* diffusion of the interstitial N along the (211) twin boundary in C11b WSi2: RPBE (remark: not checked against measurements) segregation energy of the defect from the WSi2 lattice interior (negative = trapped at the boundary) -1.82 eV